Calculated properties

Q: What does PBEsol+DMFT give for hexagonal BaRh₃Zn₂ [P6/mmm] ((0001) biaxial strain, ε = -2.4%)?
A: The largest local d moment surviving at long times in the paramagnet is 0.156 Bohr magnetons, the max. instantaneous d moment is 1.099 Bohr magnetons and the quasiparticle mass enhancement factor m*/mb is 1.284.

Q: What does r²SCAN give for cubic MnRhCoSi [F4̄3m] ((001) biaxial strain, ε = -1%)?
A: The calculated energy gap is 0.00 eV.

Q: What does HSE06+D3(BJ) give for NbTiMoS6 [P3m1] (+2% biaxial strain in the (0001) plane)?
A: The V/N is 18.0 Å^3/atom.

Q: What does RPA@PBEsol give for cubic Mn₄N (tetramanganese nitride) [Pm3̄m] (remark: doubtful: it includes the strain energy of another functional's geometry)?
A: The heat of formation is -0.16 eV per atom.
When Mn4N (Pm-3m) is measured, the formation enthalpy is -128.53 kJ/mol (298 K).

Task: estimate the optB88-vdW result for orthorhombic RuAl₂ [Pnma].
Answer: density of states within about 0.4 eV of the Fermi energy 0.403 states/eV per atom and total-energy difference E − E_Fddd 92.71 meV atom⁻¹

Task: estimate the BEEF-vdW result for NbCoCu4 [F-43m] (+3% biaxial strain in the (001) plane, other dimensions held) (remark: doubtful: the average over energy may be far from the value at the Fermi level itself, and can even change the other way).
Answer: density of states within about 0.2 eV of the Fermi energy 0.414 states/eV per atom

Q: What does r²SCAN give for tetragonal ZrIn₃ [I4/mmm]?
A: The density of states within about 0.2 eV of the Fermi energy is 0.331 states/eV per atom, the mean Fermi velocity ⟨vF⟩ is 6.863 10⁵ m/s, the Hill shear modulus is 53.88 GPa, the Young's modulus (Voigt–Reuss–Hill average) is 133.5 GPa, the C11 is 144.9 GPa and the C12 is 77.73 GPa.

Task: estimate the SevenNet-l3i5 (machine-learned potential) result for cubic Cu₃CaTe₄ [P4̄3m].
Answer: lowest optical phonon frequency at Γ (imaginary shown as negative) 45.47 cm^-1

Task: estimate the HSE result for tetragonal NaLiInGaS₄ [I4̄].
Answer: calculated energy gap 3.65 eV

Task: estimate the r²SCAN result for tetragonal Ba₂HfTaO₆ [P4/mmm].
Answer: C33 363.7 GPa, C44 85.07 GPa, νH 0.272, vL (polycrystal) 6.077 km s⁻¹, shear sound speed (polycrystalline) 3.403 km s⁻¹ and Debye temperature derived from elastic moduli 466.9 K

Task: estimate the optB88-vdW result for In4N2AsSb [P-4m2].
Answer: density of states within about 0.2 eV of the Fermi energy 0.251 states/eV per atom

Q: What does GGA-PBEsol give for monoclinic Cd₂TaN₃ [C2/m] (remark: doubtful)?
A: The CBM effective mass is 0.65 m_e.

Q: What does LDA give for orthorhombic ordered Cd₀.₆Hg₀.₄Se [Imm2]?
A: The V/N is 27.8 Å^3/atom.

Task: estimate the HSE result for tetragonal Ni₃Pt₅Si₄ [I4̄2m] (I4̄2m ordering, 42% unlike pairs) (remark: doubtful: it includes the strain energy of another functional's geometry).
Answer: heat of formation -0.68 eV per atom

Q: What does MACE-MPA-0 (machine-learned potential) give for monoclinic Ni₅AgCu₄Bi₂ [Cm]?
A: The V/N is 14.2 Å^3/atom.

Task: estimate the GAM result for orthorhombic SrCo₃B [Imma].
Answer: density of states within about 0.2 eV of the Fermi energy 0.891 states/eV per atom, spin polarization near the Fermi level -73.49 % and maximum spin magnetic moment on a single atom 1.582 Bohr magnetons